First-principles data

formula & symmetry & case & theory & result \\
\hline
hafnium disilicide (HfSi$_{2}$) & P6$_{4}$22, hexagonal & at the lattice parameters of TaSi$_{2}$ & SCAN+rVV10 & DOS near E$_{F}$ (about ±0.2 eV) 0.320 states/eV per atom \\
gamma′-AlPt$_{3}$ & - & (001) biaxial strain, ε$_{∥}$ = -3.6%, ε$_{⊥}$ = 0 & WC & DOS near E$_{F}$ (about ±0.2 eV) 0.593 states/eV per atom; average Fermi velocity 4.094 10⁵ m/s \\
PbY$_{3}$C & Pm$\bar{3}$m, cubic & - & WC & DOS near E$_{F}$ (about ±0.2 eV) 0.448 states/eV per atom \\
Ta2Nb2CN & P3m1 & -1% biaxial strain in the (11-20) plane & DFT (PBEsol) & DOS near E$_{F}$ (about ±0.2 eV) 0.370 states/eV per atom; elastic strain energy 4.428 meV per atom; average in-plane stress (tensile positive) -5.381 GPa \\
GaIn$_{5}$ & C2/m, monoclinic & - & HSE06 hybrid DFT & DOS near E$_{F}$ (about ±0.2 eV) 0.360 states/eV per atom \\
SnScZn$_{2}$ & P4/mmm, tetragonal & - & HSE06 hybrid DFT & DOS near E$_{F}$ (about ±0.2 eV) 0.228 states/eV per atom; average Fermi velocity 9.971 10⁵ m/s \\
V2Al & Cmcm & +3% biaxial strain in the (010) plane, other dimensions held & r2SCAN meta-GGA & DOS near E$_{F}$ (about ±0.2 eV) 0.891 states/eV per atom; elastic strain energy 26.79 meV per atom; average in-plane stress (tensile positive) 9.591 GPa \\
Cd$_{4}$PbSeTe$_{4}$ & I4/mmm, tetragonal & at the lattice parameters of PbSn$_{4}$SeTe$_{4}$ & rev-vdW-DF2 & DOS near E$_{F}$ (about ±0.2 eV) 0.459 states/eV per atom \\
Ta2ZrMoP4 & P3m1 & - & HSE06 hybrid DFT & DOS near E$_{F}$ (about ±0.2 eV) 0.205 states/eV per atom \\
SnNb$_{4}$C$_{2}$P & P$\bar{6}$m2, hexagonal & at the lattice parameters of Nb$_{4}$GaC$_{2}$P & HISS & DOS near E$_{F}$ (about ±0.2 eV) 0.302 states/eV per atom \\
GeSc2STe3 & R3m & +1% biaxial strain in the (0001) plane, other dimensions held & r2SCAN meta-GGA & DOS near E$_{F}$ (about ±0.2 eV) 0.250 states/eV per atom \\
IrPt & Pmmn, orthorhombic & - & WC & DOS near E$_{F}$ (about ±0.2 eV) 1.124 states/eV per atom; average Fermi velocity 4.014 10⁵ m/s \\